[r²SCAN] rhombohedral Cu11Zn4GeSe16 in R3m, rhombohedral, wavelength: 555, thickness: 200: reflectance difference between polarizations at 555 nm = 1 points
[rev-vdW-DF2] RbInTe2 in I4/mcm: net magnetic moment μ = 0.00 μ_B/atom
[r2SCAN+DMFT at 600 K with a fixed double counting] Mn5Fe2H12 in R3, double counting: fixed, bands: r2scan, kelvin: 600: relative change in resistivity for a tenfold reduction in the assumed scattering rate = 1 %, S²σ (paramagnetic, DMFT, T = 600 K) = 9.4 μW/(cm K²), κ_e(600 K) from paramagnetic DMFT = 1.9 W/mK
[HSE] triclinic GeOs2SiS4 in P1, triclinic: calculated smallest direct gap = 0.30 eV
[HSE] rhombohedral Ba3Tm4O9 in R32, rhombohedral: theoretical density = 7.86 g/cc, formation energy with respect to competing phases = 3 meV/atom
[r²SCAN] TiFeB in P-62m: theoretical density = 6.29 g/cc, formation energy with respect to competing phases = 74 meV/atom, cohesion energy = 5.77 eV atom⁻¹, density of states at the Fermi level = 0.29 per eV per atom
[r2SCAN+rVV10] Hg2CdZnBr8 in R3m: V/N = 28.1 Å3/atom
[r2SCAN+D4] Co3Te4I2 in P-3m1: largest site-resolved magnetic moment = 0.61 μ_B, saturation magnetic polarisation J_s = 0.00 T, absolute spin polarisation at the Fermi level = 0.00 %, E(lowest non-FM order) − E(FM) = -5 meV per magnetic atom
[perturbation theory (r2SCAN)] monoclinic Sb2Te3 in C2/m, monoclinic, temperature: 600, bands: hse06, carriers: electrons, doping: 19: clamped-ion permittivity ε_∞ used for AMSET transport calculations = 27.8
[a learned potential, at 300 K with vibrations, on a structure that the potential relaxed and DFT didn't] cubic Sr6Mg23Pb in Fm-3m, cubic: vibrationally corrected equilibrium volume at 300 K (machine learning interatomic potential) = 28.58 Å3/atom
[r2SCAN+rVV10] rhombohedral Bi4PtTe3 in R3m, rhombohedral: ΔH_f = -0.10 eV atom⁻¹
[Boltzmann equation in r2SCAN] orthorhombic Cs2TlCuVTe4 in Pna21, orthorhombic: relative coherence contribution to the lattice thermal conductivity at 300 K (BTE, r2SCAN) = 35.04 %, mean relative phonon linewidth at 300 K (BTE, r2SCAN) = 4.90 %